Mg4Ir2GeSi(11-20) surface (space group P-6m2), 10.5 Å thick film / DFT (PBEsol) / surface energy: 1.42 J/m²
PtNi3 (space group R-3m), (11-20) surface, 6.5 Å film / r2SCAN meta-GGA / surface energy: 2.19 J/m²
Mg2TaN3(110) surface (space group C2/c), 5.0 Å thick film / HSE06 hybrid DFT / surface energy: 1.46 J/m²
Cs2ReFBr5(100) surface (space group I4mm), 14.9 Å thick film / DFT (PBEsol) (remark: not the ground state) / surface energy: 0.09 J/m²